Computed values

Within GGA-PBEsol, a (0001) film of Ru (~8 Å thick, outermost Ru replaced by Ir) is found to have an E_vac − EF of 5.57 eV.
Within SCC-DFTB (tight binding), a (0001)-oriented surface of Ag (R-3m) (14.2 Å thick layer) is found to have a surface formation energy of 1.08 J m⁻². As measured, Ag (Fm-3m) has a mean surface energy of 1.14 J/m².